PBEsol on rescaled r2SCAN geometries predicts that a free-standing (110) slab, 0.67 nm thick, of molybdenum (Im3̄m, No. 229) (3-layer slab at 300 K, current in the [001] direction) (remark: not checked against measurements) has a ballistic conductance per unit width of 13.3 G₀/nm, a Sharvin conductance per unit area of 1.55 ×10¹⁵ S/m², an area-normalized ballistic conductance relative to bulk of 1.18 and a conductivity normalised by its bulk value at the same constant τ of 0.973.

HISS gives a substitutional fluorine impurity (F_O) in an amorphous oxide of In and Zn in the atomic ratio 1:5 (in place of an O atom that was bonded to two Zn (2.00, 2.11 Å) and two In (2.15, 2.21 Å)) (remark: a learned potential made the glass; not checked against measurements; one site in one model) a (+1/-1) thermodynamic transition level below the conduction band edge of -0.54 eV.

HSE06 (partly with r2SCAN force constants) + T-matrix and Boltzmann transport predicts that Al on Si's site in diamond cubic Si (Fd-3m) (charge -1, no free-carrier scattering, 1e20 defects/cm³) (remark: the same calculation in r2SCAN missed its lab check on dopants that give free carriers) has an average mass-only phonon-defect scattering rate at 1 THz of 4e-05 ns⁻¹, an average mass-only phonon-defect scattering rate at 1.5 THz of 0.00022 ns⁻¹, an average mass-only phonon-defect scattering rate at 2 THz of 0.00075 ns⁻¹, an average mass-only phonon-defect scattering rate at 3 THz of 0.0060 ns⁻¹, an average mass-only phonon-defect scattering rate at 4 THz of 0.042 ns⁻¹ and an average mass-only phonon-defect scattering rate at 6 THz of 0.086 ns⁻¹.

PBEsol ΔSCF on r2SCAN+rVV10 geometries gives a C atom (bonded to N and 2 C; C-N 1.37 Å, C-C 1.41 to 1.45 Å) of intact adsorbed benzotriazole on clean RuAl(110) surface (coverage = 1.00/nm2) (remark: its lab check passed, but had no case like this) a C 1s core-level binding energy relative to EF (calibrated against one experimental peak) of 285.09 eV.

r2SCAN+rVV10 gives hydroxylated monoclinic HfO₂(001) with 7.6 μ-OH per nm², after adsorbing 1.9 HF/nm² (1.05 nm² supercell) an average Bader charge on added H atoms coordinated to 1 O of 0.61 e and a d_H-O (avg.), added H bound to 1 O of 0.963 Å.

ωB97M(2)//PBE0-D3(BJ) predicts that the gas-phase reaction WOF → WO + F (remark: spin-orbit coupling is treated only roughly; a ground state's spin is unsure) has a reaction enthalpy ΔrH at T = 298 K of 566.6 kJ/mol.

LAK on r2SCAN geometries predicts that an O atom (bonded to 4 In at 2.08 to 2.50 Å) in a-InGaZnO (In:Ga:Zn = 4:1:1) (quenched structure 2, no defects) (remark: such values missed their lab check; a learned potential made the glass) has a nuclear quadrupole coupling constant C_Q of ¹⁷O of -2.43 MHz.

HSEsol predicts that a complex of Zn-site Al and an In vacancy defect in indium gallium zinc oxide (P2/m, No. 10) (cation-ordered phase, lowest-total-energy configuration at each defect charge) (remark: not checked against measurements) has a relaxation volume for q = -2, EF at the VBM of -4.2 Å^3, a relaxation volume (charge state -2, electron reservoir at the CBM) of -11.5 Å^3, a change in formation energy per unit tensile biaxial strain in the (001) plane for charge state -2 with the Fermi level at the valence band maximum of 40 meV/% and a strain derivative of the defect formation energy under uniaxial tension along [100], charge state -2, Fermi level at the VBM of 33 meV/%.

PBEsol predicts that polar orthorhombic (Pca21) Hf0.5Zr0.5O2 with S on 3.12% of the anion sites (σ = 0, Hf₁₆Zr₁₆O₆₂S₂ SQS (one configuration), monodomain, direction 1 = longest axis, direction 3 = +P defined from the fluorite structure) (remark: not checked against measurements) has a C44 of 74 GPa, a C55 of 88 GPa and a C66 of 124 GPa.

rev-vdW-DF2 predicts that loss of N(CH₃)₂ from surface-bound Al(CH₂CHCH₂)(N(CH₃)₂), giving Al(CH₂CHCH₂)* + N(CH₃)₂*, on Al/Ni-terminated NiAl(110) (remark: this method missed its lab check; the saddle has no imaginary mode on a rigid slab) has an activation energy from the adsorbed reactant of 1.00 eV.

LAK + Boltzmann transport with a constant mean free path predicts that Y₄Rh₉Si₅ (yttrium rhodium silicide) (R3̄m, No. 166) (r2SCAN-relaxed structure) (remark: not checked against measurements) has a transverse ordinary magnetoresistance Δρ/ρ0 (three-axis mean, B × mean free path = 100 T·nm) of 3.9 %, a transverse ordinary magnetoresistance Δρ/ρ0 (three-axis mean, B × mean free path = 1000 T·nm) of 76 %, an orbital Δρ∥/ρ0 averaged over three axes at Bℓ = 100 T·nm of 1.7 % and an orbital Δρ∥/ρ0 averaged over three axes at Bℓ = 1000 T·nm of 32 %.

r2SCAN+rVV10 gives Al_3/ML-MoS₂ (ML = monolayer) (no reaction with the surface) (remark: this method missed its lab check; the heaped form may be barely stable, or a saddle) an energy of the heaped or upright form less the flat-lying form of 0.28 eV.

HSE06 predicts that S-site Ge in 1T-hafnium disulphide (remark: a charge may not be stable) has a (-1/-2) thermodynamic transition level above the valence band edge of 1.67 eV and a (-1/-2) thermodynamic transition level below the conduction band edge of 0.16 eV.

rev-vdW-DF2 gives IrH(PF₃)₄(g) + 1/4 CH₃CH₂I(g) = Ir(s) + 4 PF₃(g) + 1/2 CH₄(g) + 1/4 HI(g) (remark: this method missed its lab check, putting depositions too far uphill) a reaction energy without zero-point or thermal corrections of 1.69 eV, a ΔG_rxn (200 °C, each gas at 1 bar) of -1.17 eV, a ΔG_rxn (300 °C, each gas at 1 bar) of -1.71 eV and a ΔG_rxn (400 °C, each gas at 1 bar) of -2.24 eV.

ωB97X-D3(BJ) predicts that gaseous AlCl2(OSiH3)⁺ (doublet, cation of: dichloro(siloxo)aluminium) has a zero-point energy of 0.794 eV, a lowest harmonic frequency of 48 cm^-1 and a highest harmonic frequency of 2346 cm^-1.

LAK + defect scattering theory gives Re on Mo's site in MoSi2 (I4/mmm) (remark: not checked against measurements; only the initial slope, as a whole at.% may add far less; may not be converged with the cell's size) an average residual resistivity per at.% over crystal directions, dilute limit of 25.8 μΩ cm per at.%.

transition-state theory on optB88-vdW//r2SCAN+rVV10 gives the reaction Ru(PhEt)(Et-chd) → Ru(PhEt)* + Et-chd* (Ru(PhEt)(Et-chd) = (1-ethyl-1,4-cyclohexadiene)(ethylbenzene)ruthenium) at a full inhibitor layer of pyridine (bound by pyridine → pyridine*; 2.5 per nm²), less one molecule per cell, on bare Ru(0001) (1.57 nm² cell, gas at 10 Pa) (remark: not checked against measurements; a by-product's leaving isn't counted; from a constrained structure, not a true saddle; the top may be a constrained point on the way into the layer; with estimated vibrations) a log10 of the site-normalized net reaction rate in s⁻¹ at 150 °C, with competing channels neglected of 4.2, a log10 of the site-normalized net reaction rate in s⁻¹ at 250 °C, with competing channels neglected of 4.1 and a log10 of the site-normalized net reaction rate in s⁻¹ at 350 °C, with competing channels neglected of 4.1.

r2SCAN gives antipolar o-Hf₀.₅Zr₀.₅O₂ (Pbca) with 12.5% Bi cation substitution compensated by 3.12% vacancies on the O sublattice (zero pressure, one Hf₁₄Zr₁₄Bi₄O₆₂ SQS) (remark: not checked against measurements) a total energy difference with respect to the polar Pca2_1 polymorph of 4.8 meV per formula unit.

r2SCAN-D4//PBE0-D3(BJ) predicts that the gas-phase reaction GeH3(OEt) → GeH4 + MeCHO (remark: not checked against measurements) has an enthalpy of activation at 298 K (one step) of 250.7 kJ/mol.

BEEF-vdW + harmonic transition-state theory on rescaled rev-vdW-DF2 geometries and vibrations predicts that inward diffusion of O at the Al/Ir-terminated IrAl(110) surface (the most weakly bound atom of an adsorbed layer of 9.8 O atoms/nm² (5 per cell), with the others left on the surface, from its most stable site on the surface to that up to 2.15 Å deep) (remark: not checked against measurements; the saddle leads to a state with another adatom moved) has a decadic logarithm of the 200 °C rate coefficient in s⁻¹ of -7.6, a decadic logarithm of the 300 °C rate coefficient in s⁻¹ of -4.1 and a decadic logarithm of the 400 °C rate coefficient in s⁻¹ of -1.6.

transition-state theory with Eckart tunneling on r2SCAN-D4//ωB97X-D3(BJ) gives the gas-phase insertion SiCl4 + SiH2 → SiH2ClSiCl3 (remark: the same calculation in ωB97M-V missed its lab check on rates; overstated, as the saddle lies below the reactants; may be far slower at low pressure) a decadic logarithm of the reaction rate constant in cm³ per molecule per second at 100 °C in the high-pressure limit of -10.6, a decadic logarithm of the reaction rate constant in cm³ per molecule per second at 200 °C in the high-pressure limit of -11.1, a decadic logarithm of the reaction rate constant in cm³ per molecule per second at 300 °C in the high-pressure limit of -11.5 and a decadic logarithm of the reaction rate constant in cm³ per molecule per second at 400 °C in the high-pressure limit of -11.7.

r2SCAN+rVV10 gives N₂O adsorbed on low-cristobalite SiO₂(101) with a surface Si–CH₃ density of 4.9 nm⁻² (adsorbed without dissociation, 0.61/nm²) (remark: at best metastable, as a reacted form is lower in r2SCAN+rVV10) a Q_Bader(adsorbate), net of -0.02 e and a vacuum level shift upon adsorption of 0.03 eV.

HSE06 (relaxed in HSE06) predicts that interstitial H in amorphous In-Ga-Zn oxide (In:Ga:Zn = 1:1:4) (156-atom sample no. 4) (remark: a learned potential made the glass; the activation energy is too high, to judge by measurements) has an activation energy for long-range migration out of the deepest trap site, charge +1 of 1.17 eV.

r2SCAN-D4//PBE0-D3(BJ) predicts that the gas-phase reaction AsH2(OSiMe3) → AsH2 + OSiMe3 (remark: not checked against measurements) has a DH_298 (bond dissociation enthalpy) of 311.8 kJ/mol.